Calculated properties

r2SCAN gives Ag2AlBS4 [I-4] a formation energy per atom of -0.6 eV/atom.
r2SCAN gives the (013) facet of Y3Cu11 [Immm] a surface energy σ of 1.5 J/m².
r2SCAN+rVV10 predicts that the Ag interstitial in MgHgSeS [R3m] (remark: may include the filling of a band) has a binding energy of a single interstitial Ag atom of -1.68 eV.
r2SCANh gives Mg7Zn4SnO12 [P3m1] a calculated Eg (with SOC) of 1.73 eV, a mass per unit volume of 5.12 g/cm^3 and a decomposition energy ΔEd (compound minus competing phases) of 195 meV/atom.
r2SCAN gives CuSn2As3 [Cc] a mass per unit volume of 5.69 g/cm^3, a decomposition energy ΔEd (compound minus competing phases) of -48 meV/atom, an atomisation energy per atom of 3.27 eV/atom and a DOS at the Fermi level of 0.01 per eV per atom.
r2SCAN predicts that the (101) facet of CoSc8Al7F48 [R-3] has a surface energy σ of 0.8 J/m².
r2SCAN predicts that the (100) facet of delta-gadolinium disilicate [Pnma] has an adsorption energy E_ads of H2O on a surface metal or metalloid cation of -1.48 eV, an adsorption energy E_ads of NH3 on a surface metal or metalloid cation of -1.32 eV and an adsorption energy difference (H2O minus NH3) at a metal or metalloid cation site of -0.16 eV.
HSE06 predicts that Sr2Sc2(B2O5)(BO3)2 [P-1] has a calculated Eg of 6.5 eV.
r2SCAN gives MnRh36Sn23 [R3] a shear modulus of 49 GPa and a Young's modulus (Y) of 134 GPa.
r2SCAN gives palmierite-type Ba3Nb2O8 [R-3m] a magnetic moment per atom of 0.0 μB per atom.
r2SCAN gives MgNiGa4 [Cmcm] a bulk modulus B0 of 86 GPa.
r2SCAN predicts that MnPd7 [Fm-3m] has a largest atomic magnetic moment of 4.27 Bohr magnetons, a Js of 0.63 T, an unsigned degree of spin polarisation at EF of 56 % and a ferromagnetic stabilization energy relative to the lowest competing magnetic order of 24 meV per magnetic atom.
r2SCAN predicts that Ca2ZnAsN [P4/mmm] has an atomic volume of 18 Å^3/atom.
r2SCAN predicts that strontium lithium aluminum nitride (LiSrAl3N4) [P-1] has an atomic volume of 11 Å^3/atom.
r2SCAN predicts that Ag8Zn4Sc3NbF28 [P1] has a bulk modulus B0 of 50 GPa.
HSEsol gives MgSn2O3 [Pnma] an atomic volume of 15 Å^3/atom.